Calculated properties

## tetragonal AgZn5 in P4/mmm
DFT-PBEsol results
K0: 95 GPa

## tetragonal Zr4FeNi in I422
DFT-PBEsol results
K0: 123 GPa

## tetragonal MnCo5Ga4 in P4/mmm
DFT-PBEsol results
K0: 201 GPa

## CrCdO6I in P-31c
PET-OMat-S (machine-learned potential) results
K0: 107 GPa